DFT results

Pt4PdNi5 [P4/mmm] was studied in PET-OMat-S (machine-learned potential), where its bulk modulus equals 204 GPa.
CrPt2Cd [P4/mmm] was studied in r²SCAN, where its bulk modulus equals 170 GPa.
SrClI [C2/m] was studied in rev-vdW-DF2, where its bulk modulus equals 22 GPa.
Nb6AgAu3 [Amm2] was studied in r²SCAN, where its bulk modulus equals 178 GPa.